Simulation summary

At the PBEsol level, CdHg4ZnS6 (Cm, no. 8) shows a cell length a of 7.071 angstrom, a lattice constant b of 12.25 angstrom and a unit-cell parameter c of 7.076 angstrom. At the SevenNet-0 (machine-learned potential) level, Zn2HfO4 (Pbam, no. 55) (remark: without LO-TO splitting) shows a highest-frequency Γ mode without LO–TO splitting of 687 cm^-1. According to r2SCAN, the Co5Pt4Ni4(110) surface (I4/m, no. 87) (thickness t = 13.0 Å) has an avg. NN distance rNN of 2.472 angstrom, a film thickness t from the outermost nuclear positions of 12.31 angstrom and a minimum distance between any two atoms of 2.406 angstrom. According to r2SCAN, Ti4O5 (I4/m, no. 87) has a density of states N(E) averaged over approximately EF ± 0.4 eV of 0.492 states/eV per atom. According to PET-MAD-S 1.6 (machine-learned potential), LaPd2Ga (P6_3/mmc, no. 194) has a lowest zone-center optical phonon frequency (negative if imaginary) of 50.39 cm^-1. At the HSE06 level, RbKPb2As2 (P3m1) shows a theoretical largest gap near EF of 0.650 eV and a theoretical E_LUMO − E_HOMO of 0.650 eV. At the HSE06 level, a gold dopant on a tantalum site (6-fold site) in Ta4AlC3 MAX phase (with 3.12% gold) shows a density of states N(E) averaged over approximately EF ± 0.4 eV of 0.229 states/eV per atom. According to rVV10, S substituting for Te (6-fold site) in Sb8Te3 (C2/m) (1 in 9) has a substitution energy E_sub of -0.23 eV. At the r2SCAN+rVV10 level, the La6PtZn5(100) surface (Cmmm, no. 65) (thickness t = 7.8 Å) (remark: doubtful: it includes the strain energy of another functional's geometry) shows a surface energy per unit area of 1.01 J/m^2. At the r2SCAN+SOC level, the (100) surface of ZrInTe (I4/mmm) (6.0 Å film) shows a work function of 4.17 eV. At the SevenNet-l3i5 (machine-learned potential) level, a copper dopant on a platinum site in PtAs (P-3m1, no. 164) (1/18 substitution) shows a substitution energy E_sub of 1.18 eV. At the PET-MAD-S 1.6 (machine-learned potential) level, Sc4RuAg3 (P4/mmm, no. 123) shows an elastic stiffness constant C44 of 48.01 GPa, a νH of 0.296, an isotropic aggregate VP of 4.676 km/s, a transverse wave speed cT in a polycrystalline solid of 2.519 km/s and a Debye characteristic temperature from elastic data of 313.7 K. At the r2SCAN level, Ba2SnSb2 (C2/m, no. 12) shows a theoretical band gap Eg of 0.00 eV. According to r2SCAN, a niobium dopant on a platinum site (site 1 of 2) in TiSn2Pt2Se10 (P3m1, no. 156) (1/6 substitution) (remark: doubtful: the moment doesn't fit the electron count, so bands are partly filled on this k-mesh) has a net spin magnetization integrated over the cell of 0.786 μ_B and a largest local magnetic moment (spin contribution) of 0.558 μ_B. According to HSE06, Ga4NP3 (Cm, no. 8) has a theoretical largest gap near EF of 1.340 eV and a theoretical E_LUMO − E_HOMO of 1.340 eV. According to optB86b-vdW, a sheet of GeAsSe (C2/m) (5 layers) has a theoretical band gap Eg of 0.36 eV. At the HSE06 level, the (110) surface of Sc4PdIn3 (P4/mmm) (9.3 Å film) shows a theoretical band gap Eg of 0.00 eV. According to SOGGA, the Sr4ZnIn3(110) surface (P4/mmm, no. 123) (thickness t = 11.1 Å) (remark: doubtful: it includes the strain energy of another functional's geometry) has a surface energy per unit area of 0.57 J/m^2. At the PET-OMAD-S (machine-learned potential) level, a neutral Te-on-Ge antisite (next to 1 Se and 5 Te) in Sn2Ge4SeTe5 (Pm) (48-atom cell, from the pure elements) shows a defect formation enthalpy ΔHf of 0.84 eV. At the r2SCAN level, the (001) surface of Hf2CrN3 (I4/mmm) (19.7 Å film) shows a net spin moment of 0.49 Bohr magnetons per atom. According to PET-OMat-S (machine-learned potential), Co4NiCu (P3m1, no. 156) has a Hill-averaged shear modulus GH of 82.81 GPa, a modulus of elasticity (Hill average) of 213.2 GPa, an elastic stiffness constant C11 of 294.3 GPa, an elastic stiffness constant C12 of 123.5 GPa, an elastic stiffness constant C13 of 85.96 GPa and an elastic stiffness constant C33 of 323.4 GPa. According to HSE06+D3, AuAsSe (Pca2_1, no. 29) has a volume per atom of 23.2 Å³/atom. According to PBEsol, the (100) surface of Cd4ZnSTe4 (Imm2) (4.4 Å film) has an avg. NN distance rNN of 2.609 angstrom, a film thickness t from the outermost nuclear positions of 3.136 angstrom and a minimum distance between any two atoms of 2.441 angstrom. According to r2SCAN+SOC, the Mo2Al(10-11) surface (P-3m1, no. 164) (thickness t = 4.4 Å) has a density of states N(E) averaged over approximately EF ± 0.2 eV of 0.852 states/eV per atom. At the PBEsol level, PdIn2 (Fddd, no. 70) shows a volume per atom of 20.0 Å³/atom. According to r2SCAN, a neutral missing platinum atom (site 1 of 2) in Ca8Pt5Au (I-4, no. 82) (28-site supercell) has an average outward displacement of the defect's nearest neighbors of 0.085 angstrom and a largest displacement of a host atom of 0.155 angstrom. At the DD-RSH-CAM level, a rhodium dopant on a copper site in chalcopyrite CuGaSe2 (1/8 substitution) shows a theoretical largest gap near EF of 0.707 eV, a theoretical E_LUMO − E_HOMO of 0.000 eV, a net spin magnetization integrated over the cell of 2 μ_B and a largest local magnetic moment (spin contribution) of 1.379 μ_B. Measurements on undoped CuGaSe2 (chalcopyrite, I-42d) find a band gap of 1.73 eV (low temperature). According to HSE06, Ca substituting for Mg (next to 4 Pt and 4 Rh) in Mg3RhPt2 (P-3m1) (1 in 24) has a density of states N(E) averaged over approximately EF ± 0.4 eV of 0.178 states/eV per atom. At the HSE06 level, a neutral missing germanium atom (site 9 of 10) in SnGe5 (P1, no. 1) (36-atom supercell, Ge-rich conditions) (remark: doubtful: it includes the strain energy of another functional's geometry) shows a defect formation enthalpy ΔHf of 1.99 eV. According to HISS, Y3Ni7Ge4 (C2/m, no. 12) has a density of states N(E) averaged over approximately EF ± 0.4 eV of 0.422 states/eV per atom. According to PBEsol, the MnFe2CoNi2(110) surface (P4/mmm, no. 123) (thickness t = 3.4 Å) has a work function of 4.70 eV. According to r2SCAN, Hf4Ta2NbC7 (C2/m, no. 12) has a volumetric mass density of 12.56 g/cm³, an avg. NN distance rNN of 2.259 angstrom, a cell length a of 10.70 angstrom, a lattice constant b of 3.219 angstrom, a unit-cell parameter c of 9.663 angstrom and an angle β between the conventional lattice vectors a and c of 95.80 deg.